Simulation summary

Formula  Space group  System  Functional  Remark  Result
trigonal ordered CsCeSe₁.₅S₀.₅  P3m1, trigonal  -  r²SCAN+rVV10  -  field gradient Vzz (S) -0.07 ×10²¹ V/m²; field gradient's asymmetry (S) 0.11; quadrupole coupling size (S) 0.118 MHz; highest NQR line (S) 0.059 MHz
tetragonal YCuIn₂  I4/mmm, tetragonal  -  DFT (r2SCAN)  -  reflectance (450 nm) 62 %; reflectance (550 nm) 63 %; reflectance (633 nm) 61 %; reflectance (650 nm) 61 %
monoclinic Ba₂Rh₂Zn₃  C2/m, monoclinic  -  DFT (r2SCAN)  metallic, and in good metals electrons carry most of the heat  bulk over shear modulus 2.70; longitudinal sound speed 3.55 km/s; transverse sound speed 1.77 km/s; mean sound speed 1.98 km/s; Debye temperature 209 K; minimum lattice thermal conductivity 0.49 W/(m K)
Co2Rh3  C2/m  -  DFT (r2SCAN)  -  shear modulus 93.9 GPa; Young's modulus 247 GPa; Poisson ratio 0.31; density 11 g/cm³; hydrostatic bulk modulus 218 GPa; universal anisotropy index 1.9
orthorhombic Sc₆IrPt₅  Cmmm, orthorhombic  193Ir Mössbauer spectroscopy  DFT (r2SCAN)  -  isomer shift against Ir metal (Ir) 1.64 mm/s
monoclinic InGa₂Te₃  C2/m, monoclinic  -  r²SCAN+rVV10  -  shear modulus 13.3 GPa; Young's modulus 33.2 GPa; Poisson ratio 0.25; density 5.48 g/cm³; hydrostatic bulk modulus 19.0 GPa; universal anisotropy index 3.0
orthorhombic TiGeSi  Fdd2, orthorhombic  -  DFT (r2SCAN)  -  mean Bader charge (Ti) 1.27 e; mean Bader charge (Ge) -0.67 e; mean Bader charge (Si) -0.59 e
tetragonal Ti₂MnSi₂  P4/mbm, tetragonal  -  DFT (r2SCAN)  -  absorption of a small sphere in water (400 to 700 nm) 14 μm²/μm³; absorption of a small sphere in water (700 to 1350 nm) 5.1 μm²/μm³
tetragonal Sr₂AgZn₄Al₃  P4̄m2, tetragonal  -  DFT (r2SCAN)  -  formation energy -0.25 eV/atom
triclinic Rb₂CdCr₂O₈·2H₂O  P1̄, triclinic  -  r²SCAN shifted to the HSE06 gap  -  refractive index at 589 nm (at 13° from b) 1.87; refractive index at 589 nm (at 33° from c) 1.90; refractive index at 589 nm (at 33° from a) 1.92
orthorhombic SrNiRh  Imma, orthorhombic  -  DFT (r2SCAN)  -  mean Bader basin volume (Sr) 16.5 Å³; mean Bader basin volume (Ni) 16.0 Å³; mean Bader basin volume (Rh) 20.9 Å³
orthorhombic Sr₄Pt₃Au  Pmm2, orthorhombic  -  DFT (r2SCAN)  -  colour CIELAB (L*) 71; colour CIELAB (a*) 0.00; colour CIELAB (b*) -3; colour CIELAB (C*) 3
trigonal SrScRuO₆  P312, trigonal  -  DFT (r2SCAN)  -  absorption of a small sphere in water (400 to 700 nm) 26 μm²/μm³; absorption of a small sphere in water (700 to 1350 nm) 2.6 μm²/μm³
tetragonal ZrCoIr₂  P4/mmm, tetragonal  -  DFT (r2SCAN)  -  calculated band gap with spin-orbit coupling 0.00 eV
triclinic Dy₂Te₄SO₁₄  P1̄, triclinic  -  DFT (r2SCAN)  -  field gradient Vzz (S) -1.37 ×10²¹ V/m²; field gradient's asymmetry (S) 0.57; quadrupole coupling size (S) 2.30 MHz; highest NQR line (S) 1.21 MHz
triclinic Na₂YbP₂O₇  P1̄, triclinic  -  DFT (r2SCAN)  -  electrons per atom (filled shells, Yb 5d) 0.8; band centre from the valence band top (filled shells, Yb 5d) -8.40 eV; electrons per atom (filled shells, Yb 4f) 13.9; band centre from the valence band top (filled shells, Yb 4f) -0.06 eV; electrons per atom (filled shells, P 3p) 1.0; band centre from the valence band top (filled shells, P 3p) -10.09 eV
tetragonal ordered In₀.₅Al₀.₅S  I4/mcm, tetragonal  -  hybrid DFT (HSE06)  -  calculated band gap 0.00 eV
C16H4F8S4  P21/c  -  r²SCAN+rVV10  -  mean Bader charge (C) 0.24 e; mean Bader charge (H) 0.13 e; mean Bader charge (S) 0.24 e; mean Bader charge (F) -0.67 e
hexagonal LaPdPt₃B  P6/mmm, hexagonal  -  DFT (r2SCAN)  -  electrons per atom (filled shells, La 5d) 2.0; band centre from the Fermi level (filled shells, La 5d) -3.45 eV; electrons per atom (filled shells, La 4f) 0.2; band centre from the Fermi level (filled shells, La 4f) -2.66 eV; electrons per atom (filled shells, Pd 4d) 9.3; band centre from the Fermi level (filled shells, Pd 4d) -2.61 eV
tetragonal AuSn₅P₄  I4/mmm, tetragonal  -  DFT (r2SCAN)  -  volume 21.8 Å³/atom
tetragonal Mg₄Pd₃Zn  P4/mmm, tetragonal  -  DFT (r2SCAN)  -  mean Bader basin volume (Mg) 5.7 Å³; mean Bader basin volume (Pd) 26.7 Å³; mean Bader basin volume (Zn) 25.7 Å³
triclinic Ba₈Al₁₀O₅(BO₃)₁₂  P1̄, triclinic  -  DFT (r2SCAN)  -  formation energy -3.08 eV/atom
cubic Sr₂FeHfO₆  Fm3̄m, cubic  -  r²SCAN+U  -  unscreened plasma energy of free electrons 2.68 eV; lowest plasmon 1.46 eV; width of clear window above plasmon 0.22 eV; sunlight absorbed by an opaque piece 69 %; daylight through a 10 nm film 92 %; mean interband ε2 from 800 to 2500 nm 5.3
RbUS3  Pm-3m  -  r²SCAN+rVV10  -  electron density of states mass 6.1 m_e; effective density of conduction states at 300 K 3.8e+20 per cm³; distance to the next conduction band of its spin 0.00 eV; hole mass 0.60 m_e; hole density of states mass 3.1 m_e; effective density of valence states at 300 K 1.4e+20 per cm³